We ran r2SCAN meta-GGA on Al4Ga2Hf3 [C2/m, no. 12] and found that its optical absorption per unit volume of a small spherical particle in water between 400 and 700 nm is 11 μm²/μm³ and its optical absorption per unit volume of a small spherical particle in water between 700 and 1350 nm is 4.7 μm²/μm³. We ran r2SCAN meta-GGA on SnZn5Zr6 [Immm, no. 71] and found that its plasma frequency is 3.01 eV, its rms band velocity at the Fermi level is 3.00 ×10⁵ m/s, its λ × ρ0 is 18.0 ×10⁻¹⁶ Ω m², its ωp,min is 2.74 eV, its maximum plasma frequency is 3.28 eV and its resistivity–mean free path product along the best axis is 14.7 ×10⁻¹⁶ Ω m². When Au7Ag [Fm-3m, no. 225] is calculated with r2SCAN meta-GGA, the imaginary part of the interband dielectric function at 3 eV is 7.7 and the imaginary part of the interband dielectric function at 5 eV is 4.4. We ran r2SCAN meta-GGA on Ga5Mg2 [I4/mmm, no. 139] and found that its shear modulus of elasticity is 35.2 GPa, its modulus of elasticity in tension is 89.1 GPa, its Poisson ratio is 0.27, its density is 5.09 g/cm^3, its B is 63.4 GPa and its universal anisotropy index A^U is 0.56.